First-principles data

thermal ALD of Mo on Mo(110) from MoO2F2, then HCOOH, doses: 10 Pa for 2 s then 100 Pa for 10 s, with 5 s purges by a mean-field microkinetic model on RPBE//rev-vdW-DF2 (worse than guessing on published processes) (remark: this model missed its lab check; saturation is unsure, as dense layers rebuild the surface; no growth of Mo; that may be false, as this functional puts deposition too far uphill) => net GPC (Mo, 100 °C) 0.00 atoms/nm², net GPC (Mo, 200 °C) 0.00 atoms/nm², net GPC (Mo, 300 °C) 0.00 atoms/nm², net GPC (Mo, 400 °C) 0.00 atoms/nm²
thermal ALD of MoSi2 on Si-terminated tetragonal MoSi2(112) from MoCl4, then SiH4, doses: 10 Pa for 2 s then 100 Pa for 10 s, with 5 s purges by a mean-field microkinetic model on r2SCAN+rVV10//rev-vdW-DF2 (worse than guessing on published processes) (remark: this model missed its lab check; some by-products' volatility is assumed; saturation is unsure, as dense layers rebuild the surface; no growth of MoSi2; that may be false, as this functional puts deposition too far uphill; not yet steady) => net GPC (Mo, 100 °C) 0.00 atoms/nm², net GPC (Si, 100 °C) 0.00 atoms/nm²
thermal ALD of Mo3Si on Si-terminated Mo3Si(110) from MoCl5, then SiH3Cl, doses: 10 Pa for 2 s then 100 Pa for 10 s, with 5 s purges by a mean-field microkinetic model on rev-vdW-DF2 (worse than guessing on published processes) (remark: this model missed its lab check; some by-products' volatility is assumed; etching; that may be false, as this functional puts deposition too far uphill; the amount may depend on the film's assumed reach; etching may be this functional's error) => net GPC (Mo, 400 °C) -2.9 atoms/nm², net GPC (Si, 400 °C) -0.99 atoms/nm²